Computed values

1. hydroxylated alpha-Al2O3 (0001) carrying 15.3 × 10¹⁴ bridging OH/cm², band of the C-C stretch of CH bonded to two C (mixed with the bend of CH bonded to two C; the 2nd highest in wavenumber of 3 such; one mode per cell) at the reacting site after the step O-H* + SiPh(OMe)3 → O-SiPh(OMe)2* + MeOH, 1.4 nm² per periodic cell: DFT-PBEsol (remark: not checked against measurements; the product may have lower forms) infrared intensity (per cell, field normal to the surface) 0.0 km/mol
2. clean Ir(111) surface, band of the symmetric C-H stretch of CH3 bonded to Ir (one mode per cell) at the reacting site after the step Pt(MeCp)Me3 → Pt(MeCp)Me2* + Me*, 1.0 nm² per periodic cell: r²SCAN+rVV10 (remark: not checked against measurements; other bonds also changed, which the equation doesn't show; the product may have lower forms) infrared intensity (per cell, field normal to the surface) 3.2 km/mol
3. uncovered AlN(10-10) surface, band of the N-H stretch of NH bonded to Al and N (one mode per cell) at the reacting site after the step N2H4(g) → N2H3* + H* (at two bonded surface atoms (bare Al and bare N)), 1.2 nm² per periodic cell: rev-vdW-DF2 (remark: not checked against measurements; the product may have lower forms) infrared intensity (per cell, field normal to the surface) 0.2 km/mol
4. hydroxylated (111) facet of bixbyite-structured Y2O3 with 3.1 bridged OH groups/nm², band of the O-H stretch of OH bonded to three Y (one mode per cell) at the reacting site before the step O-H* + SiMe3(NMe2) → O-SiMe3* + HNMe2, 1.9 nm² per periodic cell: r²SCAN+rVV10 (remark: not checked against measurements) infrared intensity (per cell, field normal to the surface) 6.1 km/mol
5. clean, adatom-reconstructed silicon(111)-2×2 surface, band of the symmetric C-H stretch of CH3 bonded to Si (one mode per cell) at the reacting site after the step SiH3CH3(g) → SiH2CH3* + H* (at an adatom and the nearest rest atom (bare Si and bare Si)), 1.5 nm² per periodic cell: DFT-PBEsol (remark: not checked against measurements; the product may have lower forms) infrared intensity (per cell, field normal to the surface) 0.9 km/mol
6. α-cristobalite SiO2(101) with a single-silanol density of 4.9 nm⁻², band of the O-H stretch of weakly hydrogen-bonded OH bonded to Hf and Si (one mode per cell) at the reacting site after the step Ta-O-H* + HfCl4 → Ta-O-HfCl3* + HCl (earlier: TaCl5 binds at O-H and loses Cl as HCl, then H2O replaces the grafted group's Cl with OH, releasing HCl (four times)), 1.6 nm² per periodic cell: r²SCAN+rVV10 (remark: not checked against measurements; the product may have lower forms) infrared intensity (per cell, field normal to the surface) 62 km/mol
7. clean Mo(110) surface, band of the bend of CH bonded to two C and O (the higher in wavenumber of 2 such; one mode per cell) at the reacting site after the step AlMe2(OiPr) → AlMe(OiPr)* + Me*, 1.1 nm² per periodic cell: rev-vdW-DF2 (remark: not checked against measurements; the product may have lower forms) infrared intensity (per cell, field normal to the surface) 4.4 km/mol
8. amorphous InGaZnO4 slab bearing 6.9 OH per square nanometer of surface, band of the bend of OH bonded to two Zn (mixed with the bend of OH bonded to Ga and In; the lower in wavenumber of 2 such; one mode per cell) at the reacting site before the step O-H* + O-AlMe2* → (O)2AlMe* + CH4 (earlier: AlMe3 monomer binds at O-H and loses Me as CH4), 1.2 nm² per periodic cell: DFT-PBEsol (remark: not checked against measurements; one small patch, and a learned potential made the glass) infrared intensity (per cell, field normal to the surface) 0.1 km/mol
9. clean Rh(111) surface, band of the symmetric In-C stretch of CH3 bonded to In (one mode per cell) at the reacting site after the step InMe3 → InMe2* + Me*, 1.0 nm² per periodic cell: DFT-PBEsol (remark: not checked against measurements; the product may have lower forms) infrared intensity (per cell, field normal to the surface) 2.7 km/mol
10. β-Si3N4(0001) (NH2: 6.0 nm⁻², NH: 6.0 nm⁻²), band of the wag of NH2 bonded to Hf and Si (the higher in wavenumber of 2 such; one mode per cell) at the reacting site after the step N-H* + N-Hf(NH2)3* → (N)2Hf(NH2)2* + NH3 (earlier: HfCl4 binds at N-H and loses Cl as HCl, then NH3 replaces the grafted group's Cl with NH2, releasing HCl (three times)), 1.5 nm² per periodic cell: r²SCAN+rVV10 (remark: not checked against measurements; the product may have lower forms) infrared intensity (per cell, field normal to the surface) 0.9 km/mol
11. Ru(0001) surface with a (2×2) overlayer of O in hcp hollows at 0.25 ML coverage, band of the rock of CH3 bonded to Ru (the higher in wavenumber of 2 such; one mode per cell) at the reacting site after the step InMe3 → InMe2* + Me*, 1.0 nm² per periodic cell: rev-vdW-DF2 (remark: not checked against measurements; the product may have lower forms) infrared intensity (per cell, field normal to the surface) 0.0 km/mol
12. Ge(100)-(2×1), with one SH and one H on each dimer, and every SH on the same side of the row, band of the skeletal bend at Mo bonded to Cl, two O and S (one mode per cell) at the reacting site after the step S-H* + MoO2Cl2 → S-MoO2Cl* + HCl, 1.3 nm² cell: rev-vdW-DF2 (remark: not checked against measurements; the product may have lower forms) infrared intensity (per cell, field normal to the surface) 0.3 km/mol
13. bare GaAs(110), band of the rock of CH3 bonded to N (the lower in wavenumber of 2 such; 3 modes per cell) at the reacting site after the step SiMe3(NMe2) → SiMe3* + NMe2*, 1.4 nm² cell: r²SCAN+rVV10 (remark: not checked against measurements; the product may have lower forms) infrared intensity (per cell, field normal to the surface) 1.6 km/mol
14. amorphous HfO2 slab bearing 6.7 OH per square nanometer of surface, band of the bend of OH bonded to two Hf (mixed with the Hf-O stretch of OH bonded to two Hf; the 6th highest in wavenumber of 6 such; one mode per cell) at the reacting site before the step O-H* + O-HfCl3* → (O)2HfCl2* + HCl (earlier: HfCl4 binds at O-H and loses Cl as HCl), 1.2 nm² per periodic cell: r²SCAN+rVV10 (remark: not checked against measurements; one small patch, and a learned potential made the glass) infrared intensity (per cell, field normal to the surface) 19 km/mol
15. hydroxylated (0001) surface of hexagonal La2O3 with 10.0 OH groups per square nanometer, band of the bend of OH bonded to three La (mixed with the bend of OH bonded to Hf and La; the 2nd highest in wavenumber of 4 such; one mode per cell) at the reacting site after the step O-H* + O-HfCl3* → (O)2HfCl2* + HCl (earlier: HfCl4 binds at O-H and loses Cl as HCl), 1.2 nm² per periodic cell: r²SCAN+rVV10 (remark: not checked against measurements; one of several forms of this termination; the product may have lower forms) infrared intensity (per cell, field normal to the surface) 20 km/mol